Computed values

* HfZrVN3 (space group Imm2): MACE-MPA-0 (machine-learned potential) lowest Γ-point phonon frequency excluding acoustic modes (imaginary reported as negative) 107.3 cm^-1
* AlTaS4 (space group Cmmm): SevenNet-0 (machine-learned potential) lowest Γ-point phonon frequency excluding acoustic modes (imaginary reported as negative) -65.00 cm^-1
* MnP-type NiSi, +2.4% [001] uniaxial strain: CHGNet 0.3.0 (machine-learned potential) (remark: doubtful: it relaxed to a cell whose proportions differ from the given one's by over 8%) lowest Γ-point phonon frequency excluding acoustic modes (imaginary reported as negative) 37.43 cm^-1
* Co1 Pd1 Si2 (space group Pmn2₁, No. 31): MACE-MPA-0 (machine-learned potential) lowest Γ-point phonon frequency excluding acoustic modes (imaginary reported as negative) 99.94 cm^-1
* hexagonal close-packed Zn, -2% [0001] uniaxial strain: PBEsol lowest Γ-point phonon frequency excluding acoustic modes (imaginary reported as negative) 80.03 cm^-1
* MoO₃-II: LDA lowest Γ-point phonon frequency excluding acoustic modes (imaginary reported as negative) 99.17 cm^-1
* PbSi5N8 (space group R-3m): GFN1-xTB (tight binding) lowest Γ-point phonon frequency excluding acoustic modes (imaginary reported as negative) 136.7 cm^-1
* alpha-Ti (space group P63/mmc), +1% biaxial strain in the (0001) plane: GFN1-xTB (tight binding) lowest Γ-point phonon frequency excluding acoustic modes (imaginary reported as negative) 153.7 cm^-1